Simulation summary

formula; space group; system; functional; energy given off on taking up solid Cd [eV per Cd atom]; first-step mass gain due to Cd uptake [%]; energy given off on taking up solid Ga [eV per Ga atom]; first-step mass gain due to Ga uptake [%]; reaction energy with solid Ge, positive when exothermic [eV per Ge atom]; first-step mass gain due to Ge uptake [%]
Hg1 Pt1 Sr2; Amm2; species: Cd Ga Ge Sn Tl Zn; r²SCAN+rVV10; 0.52; 9.8; 1.23; 6.1; 1.23; 12.7